{"formula": "SiO2(101) (α-cristobalite, 4.9 Si–CH3 nm⁻²)", "case": "C atom (in CO2; bonded to 2 O, and to C of the surface) of reacted CO2 (turned into C2H3O2 (with CH3 from the slab, on Si)), θ = 0.61 nm⁻²", "xc": "HSE06 ΔSCF on r2SCAN+rVV10 geometries", "remark": "its lab check passed, but had no case like this; other products may be lower; less sure, as electrons probably drifted into a level that the hole pulls down", "C 1s BE (vs. E_vac of the adsorbate-free surface, one-point calibration to experiment) [eV]": 294.31}
{"formula": "InGaZnO4 in a low-density amorphous state at 5.24 g/cm³", "case": "Zn atom (bonded to 4 O at 1.92 to 2.09 Å), melt-quench model no. 3, without defects", "xc": "r2SCAN with semicore states", "remark": "such values missed their lab check; a learned potential made the glass", "electric quadrupole interaction constant C_Q(⁶⁷Zn) [MHz]": -20.6}